Q: What does r2SCAN+rVV10 give for Mg(ClO<sub>3</sub>)<sub>2</sub>·2H<sub>2</sub>O (P2<sub>1</sub>/c)?
A: The electron effective mass along [010] is 2.2 m_0, the electron m* (∥ a) is 2.2 m_0 and the electron effective mass perpendicular to the ab plane is 3.9 m_0.

Task: estimate the DFT (r2SCAN) result for SrRuRhB2 (I-4m2).
Answer: unscreened intraband plasma energy 3.85 eV, smallest eigenvalue of the unscreened plasma frequency tensor 2.09 eV, lowest-energy plasmon 13.84 eV, solar energy absorption of an opaque layer 62 %, T<sub>vis</sub> of a 10 nm film 38 % and bandwidth of hyperbolic dispersion 0.18 eV

Task: estimate the DFT (r2SCAN) result for PdSnTe (Pbca).
Answer: heat of formation -0.45 eV/atom

Task: estimate the DFT (r2SCAN) result for MgTiIr<sub>2</sub> (Fm-3m).
Answer: Pugh's ratio B/G 1.70, longitudinal sound velocity v<sub>L</sub> 5.43 km s⁻¹, transverse wave speed c<sub>T</sub> 3.11 km s⁻¹, mean acoustic wave velocity 3.46 km s⁻¹, T<sub>D</sub> 422 K and κ<sub>L</sub>,min 1.1 W/m-K